First-principles data

orthorhombic Ge2 N2 Sn1 in Cmc2<sub>1</sub>, No. 36, (110) facet
functional: r2SCAN
E<sub>surf</sub>: 1.04 J m⁻²

hexagonal MgB<sub>2</sub>
functional: anisotropic Eliashberg theory in r²SCAN
anisotropic Migdal–Eliashberg critical temperature T<sub>c</sub> (r²SCAN, SOC-corrected where applicable): 38.6 K